First-principles data

Compound  System  Theory  Remark  Initial-state In 1s core-level shift (CLS) from the mean In binding energy in the defect-free film [eV]  In 1s binding energy shift in the initial-state approximation, relative to the same atom without the defect [eV]
low-density a-InGaZnO$_{4}$ (ρ = 5.53 g/cm³)  In atom (bonded to 5 O; 3.28 Å from the defect) at an O vacancy holding two H (charge 0; as two H on metals; the missing O was bonded to 3 In and 1 Ga; nearest metals Ga at 1.9 Å, In at 2.3 Å, In at 2.4 Å, In at 2.8 Å and In at 3.6 Å)  DFT (r2SCAN)  not checked against measurements; a learned potential made the glass; includes a lasting rearrangement of the glass; with the core hole its sign may differ  0.32  0.05
amorphous In-Zn oxide (In:Zn = 5:1)  In atom (bonded to 5 O; 3.94 Å from the defect) at interstitial H (charge -1; as a hydroxyl; nearest metals In at 2.6 Å, In at 2.7 Å, In at 2.8 Å, In at 2.9 Å and In at 2.9 Å)  DFT (r2SCAN)  not checked against measurements; a learned potential made the glass; it may ionize in a larger cell; metals trap two of the electrons, and in HSE06 such forms are almost never as stable as charge +1; includes a lasting rearrangement of the glass; without the cell's charged background, about 0.2 eV higher per unit of positive charge; with the core hole its sign may differ  -0.27  -0.29
a-In$_{2}$O$_{3}$  In atom (neighbours O at 2.08, 2.13, 2.31, 2.40 and 2.61 Å; H at 1.81 Å; nearest metal In at 3.22 Å; 1.81 Å from the defect) at an O vacancy holding one H (charge +1; as H on metal; the missing O was bonded to 3 In; nearest metals In at 1.9 Å, In at 2.3 Å, In at 2.4 Å, In at 3.4 Å and In at 4.0 Å)  DFT (r2SCAN)  not checked against measurements; a learned potential made the glass; without the cell's charged background, about 0.2 eV higher per unit of positive charge; with the core hole its sign may differ  0.67  0.46
amorphous In-Ga mixed oxide with a molar In-to-Ga ratio of 3:1  In atom (bonded to 6 O; 2.49 Å from the defect) at interstitial H (charge -1; as a hydroxyl; nearest metals In at 2.5 Å, In at 2.5 Å, In at 2.8 Å, In at 3.0 Å and In at 3.1 Å)  DFT (r2SCAN)  not checked against measurements; a learned potential made the glass; it may ionize in a larger cell; metals trap two of the electrons, and in HSE06 such forms are almost never as stable as charge +1; includes a lasting rearrangement of the glass; without the cell's charged background, about 0.2 eV higher per unit of positive charge; with the core hole its sign may differ  0.10  0.49
amorphous In-Ga-Zn-O (In:Ga:Zn = 2:1:1)  In atom (bonded to 6 O; 3.96 Å from the defect) at interstitial H (charge -1; as H on metal; nearest metals In at 1.9 Å, In at 2.0 Å, Ga at 3.2 Å, Ga at 3.3 Å and In at 3.3 Å)  DFT (r2SCAN)  not checked against measurements; a learned potential made the glass; usually not the lowest form at this charge; without the cell's charged background, about 0.2 eV higher per unit of positive charge; with the core hole its sign may differ  -0.27  -0.10
amorphous In-Ga-Zn-O (In:Ga:Zn = 4:2:3)  In atom (bonded to 5 O; 2.26 Å from the defect) at an O vacancy holding two H (charge +2; as one H on metal and a hydroxyl; the missing O was bonded to 3 In; nearest metals In at 2.0 Å, In at 2.2 Å, In at 2.2 Å, Ga at 3.0 Å and Zn at 3.1 Å)  DFT (r2SCAN)  not checked against measurements; a learned potential made the glass; without the cell's charged background, about 0.2 eV higher per unit of positive charge; with the core hole its sign may differ  0.74  0.74
amorphous In-Ga-Zn-O (In:Ga:Zn = 4:1:1)  In atom (bonded to 5 O; 2.89 Å from the defect) at interstitial H (charge -1; as a hydroxyl; nearest metals In at 2.4 Å, In at 2.5 Å, In at 2.8 Å, In at 2.9 Å and In at 2.9 Å)  DFT (r2SCAN)  not checked against measurements; a learned potential made the glass; it may ionize in a larger cell; metals trap two of the electrons, and in HSE06 such forms are almost never as stable as charge +1; includes a lasting rearrangement of the glass; without the cell's charged background, about 0.2 eV higher per unit of positive charge; with the core hole its sign may differ  0.20  0.02
amorphous In-Zn mixed oxide with a molar In-to-Zn ratio of 1:1  In atom (bonded to 5 O and 1 H; to 6 O without the defect; 1.86 Å from the defect) at an O vacancy holding two H (charge 0; as two H on metals; the missing O was bonded to 3 In and 1 Zn; nearest metals Zn at 1.9 Å, In at 2.1 Å, In at 2.2 Å, In at 2.7 Å and Zn at 3.2 Å)  DFT (r2SCAN)  not checked against measurements; a learned potential made the glass; with the core hole its sign may differ  -0.24  0.20
amorphous In-Ga-Zn-O (In:Ga:Zn = 2:1:2)  In atom (bonded to 5 O; 2.51 Å from the defect) at interstitial H (charge +1; as a hydroxyl; nearest metals In at 2.5 Å, In at 2.7 Å, In at 2.8 Å, Zn at 2.8 Å and In at 2.9 Å)  DFT (r2SCAN)  not checked against measurements; a learned potential made the glass; includes a lasting rearrangement of the glass; without the cell's charged background, about 0.2 eV higher per unit of positive charge; with the core hole its sign may differ  0.06  0.24
amorphous In-Ga-Zn oxide (In:Ga:Zn = 10:1:1)  In atom (bonded to 5 O; 3.52 Å from the defect) (the lower in shift of 2 such) at an O vacancy holding two H (charge 0; as two H on metals; the missing O was bonded to 2 In, 1 Ga and 1 Zn; nearest metals Ga at 2.2 Å, Zn at 2.2 Å, In at 2.2 Å, In at 2.3 Å and In at 3.6 Å)  DFT (r2SCAN)  not checked against measurements; a learned potential made the glass; with the core hole its sign may differ  0.14  -0.07
amorphous In-Ga-Zn-O (In:Ga:Zn = 5:1:3)  In atom (bonded to 6 O; 3.18 Å from the defect) at an O vacancy (charge 0; the missing O was bonded to 2 In and 1 Zn; nearest metals In at 1.4 Å, In at 2.1 Å, Zn at 2.2 Å, In at 3.2 Å and Zn at 3.3 Å)  DFT (r2SCAN)  not checked against measurements; a learned potential made the glass; with the core hole its sign may differ  -0.06  0.02
amorphous In-Ga-Zn-O (In:Ga:Zn = 3:1:2)  In atom (bonded to 5 O; 3.65 Å from the defect) at interstitial H (charge -1; as a hydroxyl; nearest metals Ga at 2.4 Å, In at 2.6 Å, In at 2.7 Å, Zn at 3.3 Å and In at 3.6 Å)  DFT (r2SCAN)  not checked against measurements; a learned potential made the glass; it may ionize in a larger cell; metals trap two of the electrons, and in HSE06 such forms are almost never as stable as charge +1; without the cell's charged background, about 0.2 eV higher per unit of positive charge; with the core hole its sign may differ  -0.52  -0.06
amorphous In-Ga oxide (In:Ga = 1:1)  In atom (bonded to 4 O and 1 H; to 5 O without the defect; 1.92 Å from the defect) at interstitial H (charge -1; as H on metal; nearest metals Ga at 1.5 Å, In at 1.9 Å, In at 3.1 Å, Ga at 3.2 Å and Ga at 3.2 Å)  DFT (r2SCAN)  not checked against measurements; a learned potential made the glass; usually not the lowest form at this charge; without the cell's charged background, about 0.2 eV higher per unit of positive charge; with the core hole its sign may differ  -0.25  -0.48
amorphous In-Ga-Zn-O (In:Ga:Zn = 3:2:1)  In atom (neighbours O at 2.12, 2.15, 2.21 and 2.28 Å; H at 1.73 Å; nearest metal In at 3.28 Å; 1.73 Å from the defect) at interstitial H (charge -1; as H on metal; nearest metals In at 1.7 Å, Zn at 2.8 Å, In at 3.1 Å, Ga at 3.2 Å and Ga at 3.2 Å)  DFT (r2SCAN)  not checked against measurements; a learned potential made the glass; usually not the lowest form at this charge; without the cell's charged background, about 0.2 eV higher per unit of positive charge; with the core hole its sign may differ  -0.33  -0.68
amorphous In-Zn oxide (In:Zn = 1:3)  In atom (with a share of the trapped electrons; neighbours O at 2.14, 2.19 and 2.20 Å; nearest metal Zn at 2.86 Å; 1.7 Å from the defect) at an O vacancy (charge 0; the missing O was bonded to 1 In and 3 Zn; nearest metals In at 1.7 Å, Zn at 1.8 Å, Zn at 1.9 Å, Zn at 2.3 Å and Zn at 3.4 Å)  DFT (r2SCAN)  not checked against measurements; a learned potential made the glass; with the core hole its sign may differ  0.29  0.32
amorphous In-Ga mixed oxide with a molar In-to-Ga ratio of 2:1  In atom (bonded to 5 O; 3.54 Å from the defect) at an O vacancy (charge +2; the missing O was bonded to 1 In and 2 Ga; nearest metals Ga at 2.1 Å, In at 2.4 Å, Ga at 2.6 Å, In at 3.3 Å and In at 3.3 Å)  DFT (r2SCAN)  not checked against measurements; a learned potential made the glass; without the cell's charged background, about 0.2 eV higher per unit of positive charge; with the core hole its sign may differ  -0.11  0.04
amorphous In-Ga-Zn-O (In:Ga:Zn = 1:1:2)  In atom (bonded to 6 O; 2.98 Å from the defect) at an O vacancy holding two H (charge +2; as one H on metal and a hydroxyl; the missing O was bonded to 1 In and 3 Zn; nearest metals Zn at 2.0 Å, Zn at 2.0 Å, In at 2.1 Å, Zn at 2.4 Å and Zn at 3.6 Å)  DFT (r2SCAN)  not checked against measurements; a learned potential made the glass; without the cell's charged background, about 0.2 eV higher per unit of positive charge; with the core hole its sign may differ  0.40  0.19
amorphous In-Ga-Zn-O (In:Ga:Zn = 1:3:6)  In atom (bonded to 6 O; 3.62 Å from the defect) at an O vacancy (charge 0; the missing O was bonded to 4 Zn; nearest metals Zn at 1.6 Å, Zn at 1.7 Å, Zn at 1.8 Å, Zn at 1.9 Å and Zn at 2.7 Å)  DFT (r2SCAN)  not checked against measurements; a learned potential made the glass; with the core hole its sign may differ  -0.31  0.03